Simulation summary

Task: estimate the PET-OMat-S+D3(BJ) (machine-learned potential) result for ZnSCl (space group P2_1/m, #11).
Answer: volume 19 Å³ per atom

Q: What does PET-OMat-S (machine-learned potential) give for W2MoO9 (space group P-3m1) (-1.2% biaxial strain in the (11-20) plane)?
A: The volume is 14 Å³ per atom.